Simulation summary

compound  space group  system  functional  remark  result
Cs3(B12H12)Cl  R-3m, no. 166  -  DFT-r2SCAN  -  u_rms,∥c(Cl, 298 K) 0.185 Å; r.m.s. amplitude of thermal vibration of Cl transverse to the c-axis at T = 298 K 0.173 Å
alpha-GeSe  Pnma  -  r2SCAN with spin–orbit coupling  The undoped crystal's own electrons and holes change the coefficient by 10 μV/K or more up to 10¹⁸ per cm³ at 900 K, and the second set's often at heavier doping and lower temperature too. Those values hang on the gap, and on giving electrons and holes the same relaxation time. r2SCAN usually makes a gap too narrow. HSE06 gives these bands a gap of 1.34 eV  intrinsic thermopower at 600 K -540 μV/K; intrinsic thermopower at 900 K -365 μV/K
PtS4F  P-1, no. 2  free holes  HSE06 with spin–orbit coupling  -  absolute Seebeck coefficient S(T = 900 K) at doping level N = 1e+18 cm⁻³ 740 μV/K; absolute Seebeck coefficient S(T = 900 K) at doping level N = 1e+19 cm⁻³ 542 μV/K; absolute Seebeck coefficient S(T = 900 K) at doping level N = 1e+20 cm⁻³ 346 μV/K; absolute Seebeck coefficient S(T = 900 K) at doping level N = 1e+21 cm⁻³ 163 μV/K
ordered In0.5Al0.5Sb  I-42d, no. 122  Al 2p level, reference: aluminium, in space group 225  DFT-r2SCAN  -  binding energy with respect to the top of the valence band 72.91 eV; binding energy shift ΔE_B 0.21 eV; initial-state contribution to the core-level shift -0.13 eV; final-state screening contribution to the chemical shift 0.35 eV
Sc2O2S  P63/mmc, no. 194  -  DFT-r2SCAN  -  ω_max 624 cm-1; average phonon frequency ⟨ω⟩ 333 cm-1; Debye temperature θ_D from the average phonon frequency 640 K; max. phononic bandgap width 0 cm-1; zero-point vibrational energy (ZPVE) 62.0 meV per atom; specific heat c_v at 298 K 0.646 J g⁻¹ K⁻¹
WO2(TeO3)  Cc, no. 9  -  DFT-r2SCAN  -  k²_max (thickness-shear mode) 69.9 %; maximum effective transverse piezoelectric coefficient e_31,f 3.36 C m⁻²; maximum piezoelectric energy-harvesting figure of merit (FOM) 28.7 GPa
Al2BiSb  I-42d, no. 122  free holes  r2SCAN with spin–orbit coupling  The undoped crystal's own electrons and holes change the coefficient by 10 μV/K or more up to 10¹⁸ per cm³ at 900 K, and the second set's often at heavier doping and lower temperature too. Those values hang on the gap, and on giving electrons and holes the same relaxation time. r2SCAN usually makes a gap too narrow. HSE06 gives these bands a gap of 0.86 eV  absolute Seebeck coefficient S(T = 300 K) at doping level N = 1e+18 cm⁻³ 411 μV/K; absolute Seebeck coefficient S(T = 300 K) at doping level N = 1e+19 cm⁻³ 221 μV/K; absolute Seebeck coefficient S(T = 300 K) at doping level N = 1e+20 cm⁻³ 75 μV/K
CrPSeS3  C2/m, no. 12  600 K  r2SCAN+rVV10  -  κ_lat 3.9 W m⁻¹ K⁻¹; lattice contribution to thermal conductivity in the isotopically pure limit 3.9 W m⁻¹ K⁻¹; phonon thermal conductivity κ_ph in grains of size 100 nm 2.6 W m⁻¹ K⁻¹; thermal diffusivity of the lattice 2.1 mm²/s; volumetric heat capacity at constant volume 1.86 MJ/(m³ K); C_v-weighted anharmonic phonon linewidth as % of frequency 1.7
Ti4SnO10  P-1, no. 2  free holes  HSE06 with spin–orbit coupling  -  absolute Seebeck coefficient S(T = 300 K) at doping level N = 1e+18 cm⁻³ 571 μV/K; absolute Seebeck coefficient S(T = 300 K) at doping level N = 1e+19 cm⁻³ 374 μV/K; absolute Seebeck coefficient S(T = 300 K) at doping level N = 1e+20 cm⁻³ 184 μV/K; absolute Seebeck coefficient S(T = 300 K) at doping level N = 1e+21 cm⁻³ 58 μV/K
Pr2Sn2O7 pyrochlore  -  600 K  DFT-r2SCAN  -  50% thermal conductivity accumulation frequency at 100 nm grain size 64 cm-1; 90% thermal conductivity accumulation frequency at 100 nm grain size 236 cm-1
BaGe2P2  P42mc, no. 105  -  DFT-r2SCAN  -  piezoelectric stress coefficient e_33 maximized over crystal orientation 0.04 C m⁻²; piezoelectric coefficient d_33 maximized over crystal orientation 0.6 pC/N; maximum shear piezoelectric charge constant 1.8 pC/N; magnitude of the hydrostatic piezoelectric coefficient d_h 0.2 pC/N; maximum g_33 over all directions 3.9 mV m/N; largest squared thickness coupling factor 0.0 %
PrCuPb  P63/mmc  -  DFT-HSE06  -  intrinsic electrical conductivity in the a direction divided by the relaxation time at 300 K 190 ×10¹⁸ per Ω m s; intrinsic electrical conductivity in the a direction divided by the relaxation time at 600 K 190 ×10¹⁸ per Ω m s; intrinsic electrical conductivity in the a direction divided by the relaxation time at 900 K 190 ×10¹⁸ per Ω m s; σ_cc/τ at zero doping and T = 300 K 80 ×10¹⁸ per Ω m s; σ_cc/τ at zero doping and T = 600 K 82 ×10¹⁸ per Ω m s; σ_cc/τ at zero doping and T = 900 K 86 ×10¹⁸ per Ω m s